{"formula": "interstitial Ni in amorphous La₂Hf₂O₇", "case": "in the -1 charge state, mean over the most stable site of each cell", "xc": "DFT (r2SCAN)", "remark": "this method missed its lab check; a learned potential made the glass", "NN distance around Ni [Å]": 1.94}
{"formula": "c-In₂O₃", "case": "Ga_In–Mo_In complex, lowest formation energy configuration for each q", "xc": "hybrid DFT (HSE06)", "remark": "the supercell may bias an open shell's anisotropy; not checked against measurements", "shift of the defect formation energy on -1.5% hydrostatic volume change, q = +1, Fermi level pinned at the valence band maximum [meV]": -198, "shift of the defect formation energy on +1.5% hydrostatic volume change, q = +1, Fermi level pinned at the valence band maximum [meV]": 188, "change in defect formation energy at -2% biaxial strain in the (001) plane, most favorable orientation, charge state +1, Fermi level at the VBM [meV]": -253, "strain-induced shift in formation energy for the lowest-energy defect orientation, uniaxial stress along [110], -1% strain, q = +1, E_F = E_VBM [meV]": -56, "strain-induced shift in formation energy for the lowest-energy defect orientation, uniaxial stress along [110], +1% strain, q = +1, E_F = E_VBM [meV]": 32}
{"formula": "polar orthorhombic (Pca21) HfO2 with Nd on 6.25% of the cation sites and compensating vacancies on 1.56% of the O sites", "case": "(001) film at 0% biaxial strain, one quasi-random Hf30Nd2O63 cell", "xc": "r2SCAN+rVV10", "Z*(Nd), mean [e]": 4.15, "Z*(Hf), mean [e]": 5.18, "Z*(O), mean [e]": -2.60}
{"formula": "α-cristobalite SiO₂(101) surface with 4.9 single silanol groups/nm²", "case": "reaction O-SiH2(NEt2)* + NH3 → O-SiH(NH2)(NEt2)* + H2 (co-reactant's ligand exchange; following O-H* + SiH2(NEt2)2 → O-SiH2(NEt2)* + HNEt2; the grafted Si is bonded to one O of the surface), in-plane supercell area of 1.63 nm²", "xc": "r2SCAN+rVV10", "pre-reaction HOMO level of the slab relative to E_vac [eV]": -6.24, "position of the initial slab's lowest empty electronic state relative to E_vac [eV]": -1.05, "out-of-plane dipole moment change per cell from the starting surface to the transition state (outward positive) [e Å]": 0.02}
{"formula": "Al(CH₃)ClI* → AlClI* + CH₃* on the Al/Cu-terminated θ-CuAl₂(101) surface", "xc": "harmonic transition-state theory on RPBE//rev-vdW-DF2", "log10(k_1/s⁻¹), forward step, T = 200 °C": 6.1, "log10(k_1/s⁻¹), forward step, T = 300 °C": 7.1, "log10(k_1/s⁻¹), forward step, T = 400 °C": 7.9, "log10(k_rev/s⁻¹) at 300 °C, per site at unit coverages": 8.2, "reactive sticking coefficient at 300 °C (log10)": -4.7}
{"formula": "vacuum-separated HfO₂ (101) slab containing 8 cation planes and constructed from the non-centrosymmetric orthorhombic structure (space group Pca2_1)", "case": "P ∥ c, 2 H₂O(ads) per face and 1 H⁺ transferred (+ face → − face) per 36 Å² cell", "xc": "LDA on r2SCAN+rVV10 geometries", "remark": "not checked against measurements; the bare film is only metastable", "ΔE per cell for H₂O uptake by the bare film (ΔE < 0 is favorable) [eV]": -9.487}
{"formula": "TaI₅ on Si-terminated TaSi₂(101̄2) with a preadsorbed CH₃ density of 6.5 × 10¹⁴ cm⁻²", "case": "in-plane cell area 1.53 nm²", "xc": "rev-vdW-DF2", "remark": "the surface itself rearranges; an adsorbed state may be short-lived", "d_max(Ta-I) within the adsorbate [Å]": 2.75}
{"formula": "non-defect Al-O bond near the interface of a-SiO₂ covered by a-Al₂O₃", "case": "0.6 Å into the amorphous Al2O3 from interface 1, total charge 0, reaction: among the atoms of Al-O + HF, a step that breaks Al-O, Al-O, Al-F and O-H and forms Al-F, Al-F, O-H and O-H", "xc": "r2SCAN+rVV10", "remark": "one path at one site in one model; a more direct path may be much lower; not checked against measurements", "forward energy barrier [eV]": 2.64, "E_TS − E_FS [eV]": 2.17}
{"formula": "Si(100)-(2×1), with one H on each dimer atom", "case": "band of the bend of CH bonded to two C and Ru (the 4th highest in wavenumber of 5 such; 4 modes per cell) at the reacting site after the step Si-H* + Ru(EtCp)(dmpd) → Si-Ru(EtCp)* + Hdmpd (dmpd = 2,4-dimethylpentadienyl), 1.2 nm² cell", "xc": "r2SCAN+rVV10", "remark": "the product may have lower forms", "intensity-weighted average harmonic wavenumber [1/cm]": 872, "harmonic frequency of the deuterated isotopologue (D replacing H) [1/cm]": 680}
{"formula": "diamond-cubic Ge", "sg": "Fd3̄m, No. 227", "case": "Ga_Ge–Oᵢ complex, at the measured lattice, charge -1, C1 but nearly Cs symmetry, atom: the defect's O, with 2 Ge as neighbours", "xc": "DFT (r2SCAN)", "on-site IFC along the stiffest principal axis (rest of the lattice fixed) [eV/Å²]": 36.7, "middle eigenvalue of the on-site force-constant matrix with all other atoms held fixed [eV/Å²]": 8.08, "self-force constant along the softest principal axis with the rest of the lattice frozen [eV/Å²]": 0.79}
{"formula": "shorted capacitor of wurtzite Al0.67Sc0.33N (0001) on Ti-ended TiN(111) and under W(110)", "case": "8 cation planes thick, ordered alloy with zigzag chains of the rarer cation, rock-salt TiN and bcc W strained to fit the film, abrupt single-domain model, polarized away from the top interface", "xc": "r2SCAN+rVV10", "remark": "not checked against measurements", "mean cation–anion relative polar displacement along the plane normal in the bulk [Å]": 0.50}
{"formula": "rock-salt MgO", "case": "Tc_Mg, charge +3, spin 1, about D4h symmetry, nucleus: O with 1 Tc at 1.93 Å and 5 Mg at 2.18 to 2.36 Å, 1.93 Å from the atom with the most spin, mean of 4 alike", "xc": "hybrid DFT (HSE06)", "¹⁷O HFC principal value A_ii (lowest in magnitude) [MHz]": 3.50, "¹⁷O A-tensor eigenvalue of intermediate magnitude [MHz]": 6.56, "¹⁷O HFC principal value A_ii (greatest in magnitude) [MHz]": -14.6, "core-polarization contribution to the ¹⁷O isotropic hyperfine coupling constant [MHz]": 2.78}
{"formula": "Ge-H bond oxidation by aqueous HO₂⁻ (SiGe cluster model GeH(SiH₃)₂-H)", "case": "one-step oxidation pathway at c_etchant = 1 M, model with 3 additional explicit H₂O", "xc": "ωB97M-V/SMD//B3LYP-D4", "remark": "this method missed its lab check", "ΔG of the reactant complex vs. separated reactants (25 °C) [kJ/mol]": 20.5, "Gibbs free energy of the product complex relative to the separated reactants at 25 °C [kJ/mol]": -329.8}
{"formula": "4H-SiC(0001̄) with a full H monolayer on the surface C atoms, after 12.2 nm⁻² of the H have been replaced by Br", "case": "surface area of 0.98 nm² per cell", "xc": "RPBE//r2SCAN+rVV10", "remark": "a rebuilt layer, which a real surface needn't reach; on the hexagonally stacked one of this polytype's two terraces; r2SCAN+rVV10 missed its lab check on level shifts", "vacuum-level shift ΔE_vac from the unmodified surface, with the slab-interior potential as reference [eV]": 2.15}
{"formula": "fifth intermediate in the aqueous cleavage of the Ge-O bond of GeF3-OSi(OH)3 (a cluster model of a silicate of Ge) by H3PO4", "case": "3 further explicit waters, etchant at 1 mol/L, associative path; at this point: adduct", "xc": "ωB97M-V/SMD//B3LYP-D4", "Wiberg bond order between the central Ge and the leaving O": 0.41, "IAO atomic charge at the Ge centre [e]": 1.82, "intrinsic atomic orbital (IAO) charge of the departing oxygen [e]": -0.83}
{"formula": "amorphous multicomponent oxide with In, Ga and Zn cations in a mole ratio of 3:1:2", "case": "Ga atom (bonded to 4 O; 3.41 Å from the defect) at an O vacancy holding two H (charge +2; as one H on metal and a hydroxyl; the missing O was bonded to 1 In and 2 Zn; nearest metals Zn at 1.9 Å, Zn at 2.0 Å, In at 2.1 Å, In at 3.3 Å and Ga at 3.4 Å)", "xc": "DFT (r2SCAN)", "remark": "not checked against measurements; a learned potential made the glass; without the cell's charged background, about 0.2 eV higher per unit of positive charge; with the core hole its sign may differ", "initial-state gallium 1s core-electron binding energy minus its mean value in the film without defects [eV]": 0.30, "initial-state chemical shift of the Ga 1s XPS binding energy from the same atom's defect-free value [eV]": 0.02}